First-principles data

When an O atom (bonded to 3 Ga at 1.87 to 1.96 Å) in amorphous In-Ga oxide (In:Ga = 1:5) (defect-free, quenched sample 6) is calculated with HSE06 on r2SCAN geometries (remark: such values missed their lab check; a learned potential made the glass), the C_Q (e²qQ/h) of ¹⁷O is 5.16 MHz. When the Alᵢ defect in MgZnO₂ (Pmc2₁) (alloy with an ordered atomic arrangement) is calculated with r²SCAN, the nearest-neighbour Al–O distance, charge state +3 is 1.76 Å and the nearest-neighbour Al–O distance, charge state +1 is 1.81 Å. When the reaction La(C2H5)* + 2 Cl* → La vacancy + LaCl2(C2H5)(g) at a top La atom (originally bonded to 8 Cl) on LaCl₃(101̄0) facet (lateral cell area of 1.96 nm²) is calculated with RPBE//r2SCAN+rVV10 (remark: not checked against measurements), the energy change on desorption of the etch product is 1.79 eV. We ran r2SCAN+rVV10//rev-vdW-DF2 on (CH₃)₂NNH₂* → CH₃N(CH₂)NH₂* + H* on Cp-precovered Rh(111) (1.9 Cp/nm²) (simulation cell of 1.57 nm² in the surface plane) (remark: the same calculation in rev-vdW-DF2 missed its lab check on clean surfaces' barriers; any barrier to entering the layer is left out; the slab's lower magnetic state isn't used) and found that its E_TS relative to the gas-phase reactant is -0.78 eV.